We ran harmonic transition-state theory on RPBE//rev-vdW-DF2 on the reaction Al(CH3CH(CH2)CH3)2(Cp)* → Al(CH3CH(CH2)CH3)(Cp)* + CH3CH(CH2)CH3* on Al/Cu-terminated η2-CuAl(001) (axes b < c < a) (remark: an adsorbate's ring lies on the surface, and has nearly left its metal; the reactant is unbound in this method, so this means little) and found that its log10 of the forward rate coefficient in s⁻¹ at 200 °C is 13.0, its log10 of the forward rate coefficient in s⁻¹ at 300 °C is 13.1 and its log10 of the forward rate coefficient in s⁻¹ at 400 °C is 13.1.

When an O atom (bonded to 1 In and 2 Ga at 1.88 to 2.06 Å) in amorphous oxide of In and Ga in the atomic ratio 1:5 (quenched sample no. 7, free of defects) is calculated with HSE06 on r2SCAN geometries (remark: such values missed their lab check; a learned potential made the glass), the NQCC C_Q for ¹⁷O is 6.56 MHz.

When the band of the Si-O stretch of O bonded to Al and Si (mixed with the Al-O stretch of O bonded to Al and Si; one mode per cell) at the reacting site after the step O-SiMe3* + AlCl3 → O-AlCl2* + SiMe3Cl (earlier: SiMe3(NMe2) binds at O-H and loses NMe2 as HNMe2) on α-cristobalite SiO2(101) with a single-silanol density of 4.9 nm⁻² (supercell cross-section 1.6 nm²) is calculated with rev-vdW-DF2 (remark: such values missed their lab check in r2SCAN+rVV10; the product may have lower forms), the harmonic frequency ω is 1092 1/cm.

We ran DFT (r2SCAN) on an O atom (bonded to 1 In and 2 Ga at 1.86 to 2.29 Å) in amorphous oxide of In and Ga in the atomic ratio 1:2 (quenched sample no. 5, free of defects) (remark: such values missed their lab check; a learned potential made the glass) and found that its NQCC C_Q for ¹⁷O is 6.50 MHz and its asymmetry η_Q of the quadrupole coupling tensor is 0.30.

We ran DFT (r2SCAN) on WC (P-6m2) (WC-type structure, under a constant hydrostatic tension of 2 GPa, in shear on (0001) along [1-100], other stresses relaxed, stress and strain counted from the hydrostatic state) and found that its effective elastic constant of the slowest sound wave at shear strain γ = 14% is 56.4 GPa.

We ran DFT (LDA) on Sr-Si codoped zincblende GaN with 8.33% and 8.33% of the cations replaced, respectively (cell and ions relaxed to zero stress, single Ga40Sr4Si4N48 SQS cell) (remark: not checked against measurements) and found that its unit-cell dimension a is 4.508 angstrom.

When the magnesium-nitrogen pair (Mg_Si–N_C) in 4H-carborundum (4H polytype, charge 0, spin 1/2, on the hexagonal site of C and the quasi-cubic site of Si, about C1 symmetry, nucleus: Mg with 3 C at 2.06 to 2.18 Å and 1 N at 2.07 Å, part of the defect, 2.18 Å from the atom with the most spin) is calculated with hybrid DFT (HSE06) (remark: the isotropic part lacks core polarization), the ²⁵Mg HFC principal component A_ii (smallest in magnitude) is -1.12 MHz, the ²⁵Mg A-tensor eigenvalue ranked second by absolute value is 9.02 MHz and the ²⁵Mg HFC principal component A_ii (largest in magnitude) is 9.09 MHz.

We ran DFT-PBEsol on HfO2 (polar orthorhombic, No. 29) doped with Sc on 3.12% of cation sites and H on 1.56% of anion sites (no applied stress, Hf31ScO63H quasirandom supercell (one configuration), homogeneous reversal via polar-spacer layer interchange) (remark: the same calculation in r2SCAN+rVV10 missed its lab check; another path to the same state is lower; real films switch at far lower fields) and found that its E_c (intrinsic, max. path slope, forward) is 17.5 MV/cm and its intrinsic E_c from the steepest slope of the path (backward) is 16.3 MV/cm.

We ran PBE0-D3(BJ) on r2SCAN+rVV10 geometries on the reaction P-O + H2S → P-SH + H-O of one molecule with one P-O bond in P-doped silica glass (PSG, atomic P/Si = 1/8, Si32P4O74 supercell) (arithmetic mean across 3 typical bonds) (remark: the same calculation in r2SCAN+rVV10 missed its lab check on reaction energies; the glass is a bond-switching model) and found that its energy of the product minus that of the free molecule plus the empty glass is 0.87 eV.

We ran LDA on r2SCAN+rVV10 geometries on an unsupported 6-cation-layer ZrO2 (100) slab cleaved from the antipolar Pbca phase (indexed with a = 10.1 Å, b = 5.3 Å, c = 5.1 Å, coverage of 2 HF per 27 Å² on each surface) (remark: not checked against measurements; the bare film is only metastable) and found that its ΔE per adsorbed HF with respect to the clean film (negative when adsorption is favored) is -2.477 eV.

When P on O's site in α-Al2O3 (R-3c) (charge 0, C2 symmetry) is calculated with PBEsol at r2SCAN's lattice, the average P–Al bond length over 2 bonds to the defect P is 2.105 angstrom.

When the product complex of the gas-phase ligand exchange PtF6 + BCl3 → PtClF5 + BCl2F (triplet) is calculated with ωB97X-D3(BJ), the net spin population on the first reactant fragment is 0.97.

We ran HSE06 + one-dimensional multiphonon theory on the carbon-hydrogen pair (C_N–H_i) in beta-trisilicon tetranitride (N site, CN = 3 (Si), d_avg = 1.74 Å, M = 1 μB (q = -1), 0 μB (q = -2), metastable at q = -1) (remark: one charge is never the lowest (negative U); the pair isn't bound at some charges; one vibration describes it poorly; such values missed their lab check badly, and real capture can be far faster) and found that its direct multiphonon electron capture cross-section at 300 K, charge state -1 is 2.2e-18 cm², its direct multiphonon electron capture cross-section at 150 K, charge state -1 is 3.3e-19 cm², its direct multiphonon electron capture cross-section at 450 K, charge state -1 is 5.6e-18 cm², its direct multiphonon rate coefficient for electron capture at T = 300 K into the defect with initial charge q = -1 is 3.1e-11 cm³/s and its E_a of the electron capture cross section around 300 K, defect initially in charge state -1 is 0.06 eV.

We ran hybrid DFT (HSE06) on tungsten incorporated on the germanium sublattice in rutile germanium oxide (P4_2/mnm, #136) (spin magnetic moments of 1 and 2 μB in charge states +1 and 0, respectively) and found that its E(0/+1) - E_VBM is 3.37 eV and its E_CBM - E(0/+1) is 0.40 eV.

We ran hybrid DFT (HSE06) on nitrogen incorporated on the oxygen sublattice in hafnium zirconate (Pc, #7) (2Hf+1Zr-coordinated O site (mean 2.11 Å), net spin polarization 1 μB in the 0 charge state and 0 μB in the -1 charge state, -1 state taken in its metastable configuration) (remark: one charge is never the lowest (negative U)) and found that its E(-1/0) - E_VBM is 2.27 eV and its E_CBM - E(-1/0) is 3.35 eV.

When an O vacancy near the interface of orthorhombic Hf0.5Zr0.5O2(100) on amorphous Al2O3 (site in the amorphous Al2O3 film, 4.2 Å off interface 1, CN = 3 (Al)) is calculated with HISS (remark: one site in one model; not converged with the cell's size; a lower structure may be missing; the same calculation in HSE06 missed its lab check), the CTL (+2/0) relative to the o-Hf0.5Zr0.5O2 VBM is 4.37 eV.

We ran HSE06-D3(BJ)//r2SCAN+rVV10 on the etch step (*Ge)GeF3 + H2O(g) → *GeH + GeF3(OH)(g) (H2O breaking the last Ge-Ge back bond; once the site has reacted with 2 HF) on Ge(110), with one H on each top Ge atom (1.36 nm² cell) (remark: its k-points omit Γ, so the gap may be too wide; may include the relief of strain in an etched pit; other bonds change too) and found that its calculated E_g (thin slab with surface states, after the step, any gaseous product desorbed) is 2.52 eV, its E_HOMO − E_vac of the slab (after the step, any gaseous product desorbed) is -5.19 eV and its slab LUMO energy vs. vacuum after reaction, with any gas-phase product removed is -2.67 eV.

We ran rev-vdW-DF2 on the MoOCl2 adsorbate on the silicon-terminated (110) face of Mo3Si already covered by 17.7 additional silicon atoms per square nanometer (cell cross-section 1.35 nm^2) (remark: the search may have missed a lower arrangement of the layer) and found that its smallest bond length between Mo of the adsorbate and Si of the surface is 2.44 angstrom, its smallest bond length between Cl of the adsorbate and Si of the surface is 2.34 angstrom, its smallest bond length between O of the adsorbate and Si of the surface is 1.64 angstrom, its longest intra-adsorbate Mo-Cl bond length is 2.54 angstrom and its Mo–O bond distance in the adsorbate is 1.98 angstrom.

We ran r2SCAN+rVV10 on SiF4 on aminated monoclinic HfO2(001) bearing 3.8 nm⁻² bridging NH2 and 3.8 nm⁻² bridging OH (molecularly adsorbed at 0.95 per nm²) (remark: the surface is metastable, as it has a lower form) and found that its adsorption-induced deformation energy of the surface is 0.66 eV, its E(adsorbate in adsorbed geometry) − E(relaxed free adsorbate) is 3.02 eV, its adsorbate-surface interaction energy E_int at the adsorbed geometry is -4.99 eV, its adsorption energy contribution from nonlocal vdW correlation is -0.35 eV, its ΔZPVE upon adsorption is 0.02 eV and its highest-frequency harmonic mode of the adsorbate is 924 1/cm.

When an O atom (bonded to 1 In and 3 Zn; 3.75 Å from the defect) at an O vacancy (charge +2; the missing O was bonded to 1 In and 3 Zn; nearest metals Zn at 1.8 Å, In at 2.5 Å, Zn at 2.5 Å, Zn at 2.6 Å and In at 3.3 Å) in amorphous oxide of In and Zn in the atomic ratio 1:2 is calculated with DFT (r2SCAN) (remark: such values missed their lab check; a learned potential made the glass; includes a lasting rearrangement of the glass), the NQCC C_Q for ¹⁷O is -1.88 MHz and the asymmetry η_Q of the quadrupole coupling tensor is 0.73.

We ran r2SCAN on HSE06 geometries on vanadium (V, which isn't a vacancy) on Zn's site in wurtzite ZnO (P63mc) (charge +1, spin 1, about C3v symmetry, nucleus: O with 4 Zn at 1.97 to 2.01 Å, 3.15 Å from the atom with the most spin) and found that its ¹⁷O C_Q is 0.16 MHz and its Voronoi spin population of the atom is 0.000 electrons.

We ran HSE06 on r2SCAN geometries on an O atom (bonded to 1 In, 1 Ga and 1 Zn; 2.98 Å from the defect) at interstitial H (charge -1; as H on metal; nearest metals Ga at 1.5 Å, Ga at 2.6 Å, Ga at 2.6 Å, In at 2.9 Å and Zn at 3.2 Å) in amorphous In-Ga-Zn oxide (In:Ga:Zn = 1:4:1) (remark: such values missed their lab check; a learned potential made the glass; usually not the lowest form at this charge; includes a lasting rearrangement of the glass) and found that its NQCC C_Q for ¹⁷O is 5.98 MHz.

We ran DFT (r2SCAN) on Zr on Si's site near the interface of Hf0.5Zr0.5O2/SiO2 on Si(001) (0.6 Å into the amorphous Hf0.5Zr0.5O2 from interface 3, the second interface of SiO2 with Hf0.5Zr0.5O2, at a site bonded to 4 O) (remark: one site in one model; shallow levels aren't counted) and found that its equilibrium charge state for any Fermi level position in the Si gap is 0.00 e.

We ran DFT (r2SCAN) on calcium incorporated on the gallium sublattice in luzonite Ga3AlAs4 (alloy with ordered site occupancies) and found that its Bader charge on Ca for defect charge state q = 0 is 1.41 e and its Bader charge on Ca for defect charge state q = -1 is 1.40 e.

When the aqueous cleavage of the W-O bond of WO2(OH)-OWO2OH (a cluster model of WO3) by OH⁻ (2 further explicit waters, etchant at 1 mol/L, hydrolysis) is calculated with PBE0-D3(BJ)/SMD//B3LYP-D4 (remark: this method missed its lab check; the change with temperature is unreliable; rough, as its top isn't a saddle; the metal has fewer neighbors than in many solids, so may react far more easily than its film; the metal may hold too few waters; ωB97M-V's barriers on metals are below measured ones; forms with a further bridge, which can be much lower, were left out), the log₁₀(k_TST/s⁻¹) per bond (80 °C, [etchant] = 1 M) is 8.6.

When a surface O atom (bonded to H and 3 In; 0.1 Å above the adsorbate-free surface's top heavy atom) beside reacted HCl (split into Cl (on In) and H (on O)) on bare (111) slab of bixbyite-phase In2O3 (at a coverage of 0.56/nm²) is calculated with r2SCAN ΔSCF on r2SCAN+rVV10 geometries (remark: its lab check passed, but had no case like this; other products may be lower), the BE(O 1s) relative to E_vac of the surface prior to adsorption (single-line experimental calibration) is 537.08 eV, the O 1s relative binding energy (substrate line set to zero) is 2.14 eV, the initial-state contribution to the O 1s core-level shift relative to the substrate peak is 0.97 eV and the final-state relaxation term in BE(O 1s) − BE(substrate O 1s) is 1.17 eV.

We ran r2SCAN with a full core hole on an O atom (neighbours Zn at 1.94 Å (which has 4 O), Ga at 1.98 Å (5 O), Zn at 2.08 Å (4 O), Ga at 2.15 Å (5 O); 2.52 Å from the defect) at an O vacancy (charge +2; the missing O was bonded to 1 In and 2 Zn; nearest metals Zn at 2.0 Å, In at 2.0 Å, Zn at 2.1 Å, Ga at 3.5 Å and In at 3.7 Å) in amorphous multicomponent oxide with In, Ga and Zn cations in a mole ratio of 1:2:1 (remark: such values missed their lab check; a learned potential made the glass; includes a lasting rearrangement of the glass) and found that its oxygen K-edge absorption threshold shift ΔE relative to the same atom in the absence of the defect is -0.43 eV and its O K-edge XANES centroid shift (same atom, with defect minus without) is -0.04 eV.

When the reaction Hf(CH3O)(MeCp)2(CH3)* + H* → Hf(CH3O)(MeCp)(CH3)* + MeCpH* on Si-terminated HfSi(210) (axes b < c < a) (MeCpH: 1-methylcyclopentadiene) is calculated with harmonic transition-state theory on rev-vdW-DF2 (remark: this method missed its lab check on barriers; the path may rise further; only an estimate, as no saddle converged), the 200 °C forward rate constant per site at unit coverages, log10(k/s⁻¹) is -2.9, the 300 °C forward rate constant per site at unit coverages, log10(k/s⁻¹) is 0.0, the 400 °C forward rate constant per site at unit coverages, log10(k/s⁻¹) is 2.1 and the log10 k_b (s⁻¹ per site, unit coverages) at 300 °C is -6.1.

When gaseous GeMe(OH) (name: hydroxo(methyl)germanium) is calculated with binary-encounter-Bethe (BEB) theory on G0W0 levels//ωB97X-D3(BJ) (remark: not checked against measurements), the total electron impact ionisation cross-section at 70 eV is 9.01 Å², the total electron impact ionisation cross-section at 100 eV is 8.67 Å², the total electron impact ionisation cross-section at 200 eV is 6.79 Å², the total electron impact ionisation cross-section at 500 eV is 3.94 Å² and the total electron impact ionisation cross-section at 1000 eV is 2.38 Å².

We ran optB88-vdW on rev-vdW-DF2 geometries on an ordered monolayer of the phosphonic acid C11H23O3P (R-PO(OH)2 → RPO3H* + H*, R = undec-10-enyl, H* on a surface anion) on bare AlN(10-10) (remark: this kind of calculation missed its lab check; at one density or more, protons moved, so the layer isn't quite the equation's product; at one density or more, the molecules pull a cation off the surface, and may etch it) and found that its packing density with the lowest energy per molecule among 2.59, 3.24 and 4.32 is 3.24 molecules/nm².

When the reaction Mg(THF)2* + 2 F* → Mg vacancy + MgF2(THF)2(g) at a top Mg atom (originally bonded to 5 F) on MgF2(110) facet (1.58 nm^2 surface supercell) is calculated with HSE06-D3(BJ)//r2SCAN+rVV10 (remark: not checked against measurements; a state may be metastable), the E_des of the etch product is 4.71 eV.

When a near-interface In vacancy at Al2O3 on In-terminated InP(001) (site 3.5 Å inside InP from interface 1, where the upper (001) face of InP, terminated by cations, meets Al2O3, with 4 P nearest neighbours) is calculated with TASK (remark: one site in one model; a metastable level in HSE06; includes a wider rearrangement of the stack; the same calculation in HSE06 missed its lab check), the E_t − E_v (-1/-2), InP is 1.27 eV.